Formula; System; Method; Remark; Electronic energy change of the reaction, ΔE [eV]; Gibbs reaction energy at 200 °C, all gases at 1 bar each [eV]; Gibbs reaction energy at 300 °C, all gases at 1 bar each [eV]; Gibbs reaction energy at 400 °C, all gases at 1 bar each [eV]
reaction MoCp(CO)2(NO)(g) + 4 O2(g) → Mo(s) + 4 CO2(g) + 3 CO(g) + 5/2 H2(g) + 1/2 N2(g); -; r2SCAN+rVV10//rev-vdW-DF2; this method missed its lab check, putting depositions too far uphill; -13.81; -17.44; -18.08; -18.73
reaction Zr(CH3O)(MeCp)2(CH3)(g) + 2 SiH3CH3(g) → ZrSi2(s) + MeCpH(g) + cyclo[C(CH2)CHCHCHCH](g) + 3/2 C2H4(g) + HCHO(g) + 5 H2(g); MeCpH: 1-methylcyclopentadiene; RPBE//rev-vdW-DF2; this method missed its lab check, putting depositions too far uphill; 5.48; 0.84; 0.03; -0.79
reaction Sc(acac)3(g) + 1/2 Si2H6(g) → ScSi(s) + 9/4 CH3C(O)CHCCH2(g) + 15/4 CO(g) + 21/4 H2(g); acac: acetylacetonate; RPBE//rev-vdW-DF2; this method missed its lab check, putting depositions too far uphill; 12.93; 4.74; 3.31; 1.87
reaction Cu(hfac)(vtms)(g) + 11/2 H2O2(g) → Cu(s) + vtms(g) + 5 CO2(g) + 3 H2O(g) + 6 HF(g); hfac: hexafluoroacetylacetonate, vtms: vinyltrimethylsilane, SiC5H12; rev-vdW-DF2; this method missed its lab check, putting depositions too far uphill; -18.79; -24.97; -26.18; -27.37
the reaction Ir(C2H4)2Cp(g) + 16/5 N2H4(g) → Ir(s) + 32/5 HCN(g) + 9/2 H2(g) + 13/5 CH4(g); -; optB88-vdW//rev-vdW-DF2; this method missed its lab check, putting depositions too far uphill; 3.04; -4.92; -6.25; -7.59
reaction Co(acac)2(g) + BH3(g) → Co(s) + BH2OC(CH3)(CHC(CH3)(O))(g) + 2 C2H4(g) + CO2(g); acac: acetylacetonate; r2SCAN+rVV10//rev-vdW-DF2; this method missed its lab check, putting depositions too far uphill; -0.56; -2.11; -2.42; -2.72
reaction 5 Mo((CH3)3CN)2(N(CH3)2)2(g) + 3 SiH3CH3(g) → Mo5Si3(s) + 10 CH3C(CH2)CH3(g) + 3 CH3NCH2(g) + 17 HCN(g) + 28 H2(g); -; r2SCAN+rVV10//rev-vdW-DF2; this method missed its lab check, putting depositions too far uphill; 43.83; 3.19; -3.81; -10.86
the reaction Ti(CH3)2Cp2(g) + 2 SiH3N(CH3)2(g) → TiSi2(s) + 2 CpH(g) + 2 CH3NCH2(g) + 1/2 C2H4(g) + 3 H2(g) + CH4(g); -; optB88-vdW//rev-vdW-DF2; this method missed its lab check, putting depositions too far uphill; 3.08; -0.80; -1.52; -2.23